Ag1 La1 O6 Ti2 (space group R32, #155) by r²SCAN -> heat of formation -2.98 eV/atom
Bi3 Pb1 Te2 (space group P-3m1, #164) by r2SCAN+rVV10 -> heat of formation -0.13 eV/atom
Sc2NiIn (space group Fm-3m) by GGA-PBEsol -> heat of formation -0.39 eV/atom
Fe6 Ga1 Si1 (space group R-3m, #166) by r²SCAN -> heat of formation -0.12 eV/atom
LiB (space group R-3m) by r²SCAN -> heat of formation -0.20 eV/atom
Be3 C4 Mg2 W1 (space group P-3m1, #164) by HSE -> heat of formation 0.04 eV/atom
C2 Hf4 N5 Na1 Y2 (space group R-3m, #166) by GGA-PBEsol -> heat of formation -1.42 eV/atom
WAsS2 (space group P3) by r2SCAN+rVV10 -> heat of formation -0.67 eV/atom
IrAsS3 (space group Pnma) by HSE06+D3 -> heat of formation -0.40 eV/atom
Be3 O8 V2 (space group P-4, #81) by r²SCAN -> heat of formation -2.59 eV/atom
S2 Si1 (space group P4_2/nmc, #137) by r2SCAN+rVV10 -> heat of formation -0.70 eV/atom [experiment: S2 Si1 (Ibam): formation enthalpy = -250.6 kJ/mol (298 K)]
NaNiCr(PO4)2 (space group Cm) by r2SCAN+U -> heat of formation -2.30 eV/atom